First-principles data

1. bare In0.5Ga0.5As(110) surface, recoil ejection of As from the surface, kick 25° from the outward normal at a random open azimuth to the As atom, which has 2 As-In and 1 As-Ga bonds to the surface and is outermost, 1.46 nm² cell at 0 K, one trajectory after a recoil of 7.719 eV: r2SCAN molecular dynamics maximum force opposing ejection of the As atom 3.23 eV/Å, upward displacement of the As atom at maximum force 1.09 Å, emission angle with respect to the normal at the moment the arsenic escapes the surface 57 deg, lateral KE of the ejected As as it comes clear 0.64 eV, slab kinetic energy at the moment of As escape 0.51 eV, largest slab-atom displacement at the moment the ejected As comes clear 1.86 Å